We ran LDA on Zr4S2Se5Te (space group P3m1, #156) and found that its density of states within about 0.4 eV of the Fermi level is 0.197 states/eV per atom.
When substitutional vanadium on the Nb site in tantalum niobium carbide TaNbC (space group P3m1, #156) (11.1% V doping) is calculated with MVS, the density of states within about 0.4 eV of the Fermi level is 0.272 states/eV per atom.
When Zn substituting for Ge (site 1 of 2) in Ti2Ge (space group P31m) (1 in 9) is calculated with LDA, the density of states within about 0.4 eV of the Fermi level is 0.864 states/eV per atom.
We ran LDA on substitutional Sb on the Co site (Sb_Co) in C15 NbCo2 (6.25% Sb doping) and found that its density of states within about 0.4 eV of the Fermi level is 1.468 states/eV per atom.